Simulation summary

r2SCAN+D3(BJ) gives NO₂ in No. 2 (at 4.5 GPa) (remark: doubtful) a hole mass (harmonic mean over directions) of 1.077 m_e.
PET-OMat-S (machine-learned potential) gives Gd₃Ni₃AlGa₂ in No. 38 a formation energy of -0.6 eV per atom.